DFT results

Mn3Ga2Al (Cmmm), (100) surface, 7.6 Å film
functional: HSE06
remark: doubtful: it includes the strain energy of another functional's geometry
γ_surf: 0.8 J m-2

GaAlP2 (R-3m), (11-20) surface, 5.8 Å film
functional: r2SCAN+rVV10
γ_surf: 1.2 J m-2

ScAlGe(100) surface (C2/m, no. 12), 8.2 Å film
functional: LDA
remark: doubtful: it includes the strain energy of another functional's geometry
γ_surf: 1.2 J m-2

half-Heusler ZrNiGe (F-43m), (110) surface, 8.2 Å film
functional: MACE-MPA-0 (machine-learned potential)
γ_surf: 1.9 J m-2

CsF2(001) surface (I4/mmm, no. 139), 7.1 Å film
functional: SevenNet-l3i5 (machine-learned potential)
γ_surf: 0.2 J m-2

W2Pt3Pd (Pmm2), (110) surface, 9.0 Å film
functional: mBEEF
remark: doubtful: it includes the strain energy of another functional's geometry
γ_surf: 2.1 J m-2

Sc6AgTe2(10-10) surface (P-62m, no. 189), 13.5 Å film
functional: PET-OMat-S (machine-learned potential)
γ_surf: 0.8 J m-2

Zr3C2 (R-3m), (11-20) surface, 6.6 Å film
functional: r2SCAN+SOC
γ_surf: 2.7 J m-2

KTlCl2(11-20) surface (R3m, no. 160), 8.7 Å film
functional: SevenNet-l3i5 (machine-learned potential)
γ_surf: 0.1 J m-2

LaAgO(100) surface (P4/nmm, no. 129), 8.0 Å film
functional: LDA
remark: doubtful: it includes the strain energy of another functional's geometry
γ_surf: 0.7 J m-2

K2CuNbSe4(010) surface (Fddd, no. 70), 10.0 Å film
functional: PBEsol
γ_surf: 0.2 J m-2

ZrSnO4(100) surface (I-4m2, no. 119), 9.9 Å film
functional: r2SCAN+D3(BJ)-ATM
γ_surf: 1.3 J m-2